Computed values

compound & system & theory & remark & stable charge state q for any E$_F$ in the a-In$_3$GaZn$_2$O$_8$ gap [e] \\
\hline
In-site Ti near the a-HfO$_2$/a-In$_3$GaZn$_2$O$_8$ interface & 3.1 Å deep in a-In$_3$GaZn$_2$O$_8$, measured from interface 1 & HISS & one site in one model; shallow levels aren't counted & 1 \\